Calculated properties

Calculations on the etch step (*Si)2(*SiH)Si(NH2) + HF(g) + H2O(g) → (*Si)2SiF(NH2) + *SiH2 + H2O(g) (HF breaking the Si-Si dimer bond, with H2O as the proton's relay) on (2×1)-reconstructed Si(100) surface with one NH$_{2}$/H pair on every dimer and all NH$_{2}$ on the same side of the row (1.18 nm² surface cell) with RPBE//r²SCAN+rVV10 (remark: r2SCAN+rVV10 missed its lab check on barriers) yield a ΔE‡ relative to the adsorbed reactants of 2.10 eV, a barrier height relative to the separated reactants of 1.51 eV and an E(TS) − E(adsorbed products) of 2.43 eV.
Calculations on the reaction O-H* + Zr(NMe2)4 → O-Zr(NMe2)3* + HNMe2 (Zr(NMe2)4 = tetrakis(dimethylamido)zirconium) on amorphous Al$_{2}$O$_{3}$ surface with an OH density of 7.2 nm⁻² (1.11 nm² supercell) with rev-vdW-DF2//r²SCAN+rVV10 (remark: r2SCAN+rVV10 missed its lab check on barriers; crowded by its periodic images; includes a surface proton's move; one patch of a glass that a learned potential made; the slab has a lower form) yield a transition-state energy relative to the adsorbed state of 0.16 eV.
With ωB97M-V//r²SCAN+rVV10 with a CCSD(T) cluster correction, we obtain for the etch step (*NH)(*O)2SiF + HF(g) + HF(g) → (*O)2SiF2···*NH2 + HF(g) (HF adding across the Si-N back bond, with a second HF as the proton's relay; NH in place of one of the site's O neighbours) on OH-terminated α-cristobalite SiO$_{2}$(101) (4.9 single silanols/nm²) (1.63 nm² surface cell) (remark: r2SCAN+rVV10 missed its lab check on barriers) an intrinsic barrier from the adsorbed state of 0.67 eV, a TS energy relative to separated reactants of -0.18 eV and a reverse reaction barrier with the products still adsorbed of 0.47 eV.
With ωB97M-V//r²SCAN+rVV10, we obtain for the reaction [C2H3O2]* + Hf(NEtMe)4 → NEtMe* + [C2H3O2]Hf(NEtMe)3 (Hf(NEtMe)4 = tetrakis(ethylmethylamido)hafnium) at a full inhibitor layer of acetic acid (bound by AcOH + NH2* → C2H3O2* + NH3; 4.3 per nm²), less one molecule per cell, on amorphous Si3N4 with 4.3 NH2 and 4.3 NH per nm² (1.16 nm² cell) (remark: not checked against measurements; crowded by its periodic images; from a constrained structure, not a true saddle; its edge-sharing tetrahedra may be unusually reactive; one patch of a glass that a learned potential made; the slab has a lower form) a transition-state energy relative to the adsorbed state of 2.00 eV.
Calculations on the reaction O-H* + Hf(NMe2)4 → O-Hf(NMe2)3* + HNMe2 (first ligand exchange) on amorphous HfO2 with 6.7 OH per nm² (1.19 nm² cell) with ωB97M-V//r²SCAN+rVV10 (remark: r2SCAN+rVV10 missed its lab check on barriers; a barrierless path may exist; a lower path may exist; one patch of a glass that a learned potential made) yield a forward reaction barrier from the adsorbed state of 0.44 eV, a transition state energy with respect to the isolated reactants of -1.80 eV, a reverse activation barrier measured from the adsorbed final state of 1.57 eV and an overall kinetic barrier for reaction and desorption (largest cumulative climb between any state and a later one) of 1.17 eV.
With HSE06-D3(BJ)//r²SCAN+rVV10, we obtain for the reaction H* + H* → H2(g) (recombinative desorption) at neighbouring atoms of two dimers in one row (Si-H and Si-H) on H-covered Si$_{0.5}$Ge$_{0.5}$(001) 2×1 surface, epitaxially strained by −2.0% to match Si (2.36 nm² surface cell) (remark: r2SCAN+rVV10 missed its lab check on barriers; one random arrangement of the alloy) an energy barrier of 2.35 eV, a reverse activation barrier measured from the adsorbed final state of 0.02 eV and an overall kinetic barrier for reaction and desorption (largest cumulative climb between any state and a later one) of 2.39 eV.
With ωB97M-V//r²SCAN+rVV10, we obtain for the reaction Mg(C5H5)2(g) + H* → MgC5H5* + C5H6(g) (exchange with a surface group; the molecule's C atom bonds to the surface group's H atom, and the rest of the molecule stays on the surface) at a surface N adatom on H-covered AlN(0001) surface with (2×2) periodicity and N adatoms (1.00 nm² surface cell) (remark: not checked against measurements; a higher saddle may lie on the way; the saddle covers only a later part of the step) an activation barrier relative to the start of the reaction pathway of 1.43 eV, a transition state energy with respect to the isolated reactants of 0.53 eV, a reverse activation barrier measured from the adsorbed final state of 0.78 eV and an overall kinetic barrier for reaction and desorption (largest cumulative climb between any state and a later one) of 1.43 eV.